Simulation summary

Mg3N2 [Ia-3]
functional: DD-RSH-CAM
calculated minimum direct energy gap less the fundamental gap with the dielectric-dependent range-separated hybrid DD-RSH-CAM: 0.00 eV

Ag2GeS3 [P21/c]
functional: DD-RSH-CAM with spin-orbit coupling
calculated minimum direct energy gap less the fundamental gap with the dielectric-dependent range-separated hybrid DD-RSH-CAM: 0.19 eV

ilmenite SnZnO3
functional: DD-RSH-CAM with spin-orbit coupling
calculated minimum direct energy gap less the fundamental gap with the dielectric-dependent range-separated hybrid DD-RSH-CAM: 0.08 eV

CuLaSrS3 [Cmcm]
functional: DD-RSH-CAM with spin-orbit coupling
calculated minimum direct energy gap less the fundamental gap with the dielectric-dependent range-separated hybrid DD-RSH-CAM: 0.28 eV

Ga4In2O9 [P-3c1]
functional: DD-RSH-CAM with spin-orbit coupling
calculated minimum direct energy gap less the fundamental gap with the dielectric-dependent range-separated hybrid DD-RSH-CAM: 0.06 eV

antifluorite Mg2C
functional: DD-RSH-CAM
calculated minimum direct energy gap less the fundamental gap with the dielectric-dependent range-separated hybrid DD-RSH-CAM: 0.72 eV

Be2PbGeP4 [I-4]
functional: DD-RSH-CAM with spin-orbit coupling
calculated minimum direct energy gap less the fundamental gap with the dielectric-dependent range-separated hybrid DD-RSH-CAM: 0.53 eV

AlIn2N3 [Cmc21]
functional: DD-RSH-CAM with spin-orbit coupling
calculated minimum direct energy gap less the fundamental gap with the dielectric-dependent range-separated hybrid DD-RSH-CAM: 0.00 eV

eulytine (Bi4Si3O12)
functional: DD-RSH-CAM with spin-orbit coupling
calculated minimum direct energy gap less the fundamental gap with the dielectric-dependent range-separated hybrid DD-RSH-CAM: 0.07 eV

InO [I4/mmm]
functional: DD-RSH-CAM with spin-orbit coupling
calculated minimum direct energy gap less the fundamental gap with the dielectric-dependent range-separated hybrid DD-RSH-CAM: 0.00 eV

ScSbS3 [P21/m]
functional: DD-RSH-CAM with spin-orbit coupling
calculated minimum direct energy gap less the fundamental gap with the dielectric-dependent range-separated hybrid DD-RSH-CAM: 0.42 eV

TiAgLaO4 [P4/nmm]
functional: DD-RSH-CAM with spin-orbit coupling
calculated minimum direct energy gap less the fundamental gap with the dielectric-dependent range-separated hybrid DD-RSH-CAM: 0.13 eV

V4SrBaN8 [P-31m]
functional: DD-RSH-CAM with spin-orbit coupling
calculated minimum direct energy gap less the fundamental gap with the dielectric-dependent range-separated hybrid DD-RSH-CAM: 0.11 eV

La3NdHf4O14 [R-3m]
functional: DD-RSH-CAM
remark: 4f levels left out
calculated minimum direct energy gap less the fundamental gap with the dielectric-dependent range-separated hybrid DD-RSH-CAM: 0.02 eV

olivine-type Ca2SiS4
functional: DD-RSH-CAM
calculated minimum direct energy gap less the fundamental gap with the dielectric-dependent range-separated hybrid DD-RSH-CAM: 0.00 eV

BeCd4S5 [I-4]
functional: DD-RSH-CAM with spin-orbit coupling
calculated minimum direct energy gap less the fundamental gap with the dielectric-dependent range-separated hybrid DD-RSH-CAM: 0.00 eV